Simulation summary

At the PBEsol level, a (100)-oriented film of Al3ZnBa (about 13 Å thick, with Ga for the outermost Zn) shows an average nearest-neighbor distance ⟨dNN⟩ of 2.807 Å, a separation of the outermost nuclei along the surface normal of 11.56 Å and a distance from a substituted site to the nearest host atom in the film of 2.614 Å.
According to r2SCAN, the (0001) surface of Ca3Sn in P63/mmc (8.3 Å film) has an average nearest-neighbor distance ⟨dNN⟩ of 3.411 Å, an extent of the slab's atomic coordinates along the surface normal of 5.691 Å and a shortest nearest-neighbor distance of 3.326 Å.
According to r2SCAN, RhCoF6(11-20) surface in R-3, #148 (5.0 Å film) has an average nearest-neighbor distance ⟨dNN⟩ of 1.857 Å, an extent of the slab's atomic coordinates along the surface normal of 5.498 Å and a shortest nearest-neighbor distance of 1.721 Å.
According to r2SCAN, Rh2CaGeP(100) surface in I4mm, #107 (4.0 Å film) has an average nearest-neighbor distance ⟨dNN⟩ of 2.422 Å, an extent of the slab's atomic coordinates along the surface normal of 2.885 Å and a shortest nearest-neighbor distance of 2.249 Å.
According to HSE06+D3, a two-dimensional structure of rhombohedral arsenic telluride (2 layers) has an average nearest-neighbor distance ⟨dNN⟩ of 2.830 Å and a separation of the outermost nuclei along the surface normal of 16.66 Å.
According to r2SCAN, GaIn2Te3(100) surface in C2/m, #12 (12.8 Å film) has an average nearest-neighbor distance ⟨dNN⟩ of 2.905 Å, an extent of the slab's atomic coordinates along the surface normal of 11.50 Å and a shortest nearest-neighbor distance of 2.667 Å.
According to HSE06, monazite-type lead selenate(001) surface (3.5 Å film) has an average nearest-neighbor distance ⟨dNN⟩ of 1.764 Å, an extent of the slab's atomic coordinates along the surface normal of 3.013 Å and a shortest nearest-neighbor distance of 1.636 Å.
At the HSE06 level, ordered Cd0.5Zn0.5S(110) surface in I-42d, #122 (7.9 Å film) shows an average nearest-neighbor distance ⟨dNN⟩ of 2.345 Å, an extent of the slab's atomic coordinates along the surface normal of 6.507 Å and a shortest nearest-neighbor distance of 2.264 Å.
At the r2SCAN level, Cu2Ni3Co(11-20) surface in P3m1, #156 (3.7 Å film) shows an average nearest-neighbor distance ⟨dNN⟩ of 2.357 Å, an extent of the slab's atomic coordinates along the surface normal of 2.428 Å and a shortest nearest-neighbor distance of 2.267 Å.
According to PBEsol, Sn5Mg(10-10) surface in P-62m, #189 (14.8 Å film) has an average nearest-neighbor distance ⟨dNN⟩ of 3.137 Å, an extent of the slab's atomic coordinates along the surface normal of 12.82 Å and a shortest nearest-neighbor distance of 3.070 Å.
According to r²SCAN+D3(BJ), a two-dimensional structure of Nb2PdS3Se3 in Cm, #8 (2 layers) has an average nearest-neighbor distance ⟨dNN⟩ of 2.443 Å, a separation of the outermost nuclei along the surface normal of 9.818 Å and an average spacing between neighboring layers of 6.075 Å.
According to r2SCAN, MnCrV2(110) surface in Fm-3m, #225 (6.1 Å film) has an average nearest-neighbor distance ⟨dNN⟩ of 2.434 Å, an extent of the slab's atomic coordinates along the surface normal of 3.995 Å and a shortest nearest-neighbor distance of 2.395 Å.
At the PBEsol level, NiFe2Mn(11-20) surface in R-3m, #166 (6.1 Å film) (remark: doubtful) shows an average nearest-neighbor distance ⟨dNN⟩ of 2.402 Å, an extent of the slab's atomic coordinates along the surface normal of 5.009 Å and a shortest nearest-neighbor distance of 2.373 Å.
According to r2SCAN, Zr2Hf4CN5(010) surface in C2/m, #12 (4.8 Å film) has an average nearest-neighbor distance ⟨dNN⟩ of 2.219 Å, an extent of the slab's atomic coordinates along the surface normal of 3.098 Å and a shortest nearest-neighbor distance of 2.194 Å.
According to r2SCAN, Sn3Mg4(100) surface in Immm, #71 (4.9 Å film) has an average nearest-neighbor distance ⟨dNN⟩ of 3.041 Å, an extent of the slab's atomic coordinates along the surface normal of 3.169 Å and a shortest nearest-neighbor distance of 3.001 Å.
At the r2SCAN level, the (100) surface of SrNiGeN in P4/nmm (3.8 Å film) shows an average nearest-neighbor distance ⟨dNN⟩ of 2.077 Å, an extent of the slab's atomic coordinates along the surface normal of 1.887 Å and a shortest nearest-neighbor distance of 1.787 Å.
At the HSE06 level, ZnHg2Te3(010) surface in Cc, #9 (13.5 Å film) shows an average nearest-neighbor distance ⟨dNN⟩ of 2.690 Å, an extent of the slab's atomic coordinates along the surface normal of 11.94 Å and a shortest nearest-neighbor distance of 2.591 Å.
According to r2SCAN, NiMoAs(10-10) surface in P-62m, #189 (10.3 Å film) has an average nearest-neighbor distance ⟨dNN⟩ of 2.348 Å, an extent of the slab's atomic coordinates along the surface normal of 9.327 Å and a shortest nearest-neighbor distance of 2.249 Å.
According to PBEsol, a (10-10)-oriented film of TlYMg (about 13 Å thick, with Al for the outermost Tl) has an average nearest-neighbor distance ⟨dNN⟩ of 2.940 Å, a separation of the outermost nuclei along the surface normal of 11.50 Å and a distance from a substituted site to the nearest host atom in the film of 2.792 Å.
According to PBEsol, the (100) surface of DyCu2Si2 in I4/mmm (3.9 Å film) has an average nearest-neighbor distance ⟨dNN⟩ of 2.444 Å, an extent of the slab's atomic coordinates along the surface normal of 2.203 Å and a shortest nearest-neighbor distance of 2.329 Å.
At the r2SCAN level, Sr4SbBr5(010) surface in C2/m, #12 (9.2 Å film) shows an average nearest-neighbor distance ⟨dNN⟩ of 3.053 Å, an extent of the slab's atomic coordinates along the surface normal of 7.768 Å and a shortest nearest-neighbor distance of 2.942 Å.
According to r2SCAN, ZnHg2STe2(100) surface in I-4m2, #119 (10.9 Å film) has an average nearest-neighbor distance ⟨dNN⟩ of 2.587 Å, an extent of the slab's atomic coordinates along the surface normal of 9.545 Å and a shortest nearest-neighbor distance of 2.485 Å.
According to PBEsol, a (110)-oriented film of InCu2Zr (about 9 Å thick, with Ag for the outermost Cu) has an average nearest-neighbor distance ⟨dNN⟩ of 2.742 Å, a separation of the outermost nuclei along the surface normal of 7.957 Å and a distance from a substituted site to the nearest host atom in the film of 2.828 Å.
At the HSE06+D3 level, a sheet of Sr2SnI6 in C2/m (2 layers) shows an average nearest-neighbor distance ⟨dNN⟩ of 3.238 Å, a separation of the outermost nuclei along the surface normal of 10.78 Å and an average spacing between neighboring layers of 7.165 Å.